Calculated properties

Crystal & Space group & System & Theory & Mean nearest-neighbour (NN) spacing [Å] & Shortest Sn–neighbor distance in the first coordination shell [Å] & Maximum distance from Sn to its first-shell neighbors [Å] \\
\hline
rutile tin dioxide & P4$_{2}$/mnm & biaxially strained by +2.4% in the (110) plane, cell otherwise fixed & GGA-PBEsol & 2.092 & 2.076 & 2.123 \\